Simulation summary

Within RPA@PBEsol, FeNi (R-3m, no. 166) (remark: doubtful: it includes the strain energy of another functional's geometry) is found to have an energy of formation of 0.00 eV per atom.
Y2Pt4ZnGa3 (P-4m2) was studied in DFT (LDA) (remark: doubtful: it includes the strain energy of another functional's geometry), where its energy of formation equals -0.91 eV per atom.
Ni7PdAl4 (Pm, no. 6) was studied in DFT-r2SCAN, where its energy of formation equals -0.51 eV per atom.
Ti5Ga2 (C2/m) was studied in DFT-PBEsol, where its energy of formation equals -0.35 eV per atom.
Zr5B4 (R-3m) was studied in DFT-PBEsol, where its energy of formation equals -0.39 eV per atom.
CsAgCdS2 (P2/c) was studied in DFT-PBEsol (remark: doubtful: it relaxed to a cell whose proportions differ from the given one's by over 8%), where its energy of formation equals -0.70 eV per atom.
Within MACE-MPA-0 (machine-learned potential), TiW8 (I4/mmm) is found to have an energy of formation of -0.06 eV per atom.
Within PBEsol+D3, Li2SnF6 (R3) is found to have an energy of formation of -2.75 eV per atom.
Within DFT-r2SCAN, Ag3NbS3Se (R3m, no. 160) is found to have an energy of formation of -0.56 eV per atom.
Ba2AlSnP (P21/m, no. 11) was studied in MS0 (remark: doubtful: it includes the strain energy of another functional's geometry), where its energy of formation equals -0.86 eV per atom.
In the lab, CBrN (Pmmn) shows a formation enthalpy of 33.58 kcal/mol (298 K). CBrN (Imm2, no. 44) was studied in rVV10, where its energy of formation equals 0.32 eV per atom.
AuS2Cl (C2221, no. 20) was studied in PET-OMat-S+D3(BJ) (machine-learned potential), where its energy of formation equals -0.26 eV per atom.
YBO3 (R-3c, no. 167) was studied in rSCAN, where its energy of formation equals -3.41 eV per atom.
Within RPA@r²SCAN, cubic perovskite LaCuO3 (remark: doubtful: it includes the strain energy of another functional's geometry) is found to have an energy of formation of -2.12 eV per atom.
Within rSCAN, SrCu2GeS4 (I-42m) is found to have an energy of formation of -0.90 eV per atom.
Within MACE-MPA-0 (machine-learned potential), LiLuNiGe (F-43m, no. 216) is found to have an energy of formation of -0.57 eV per atom.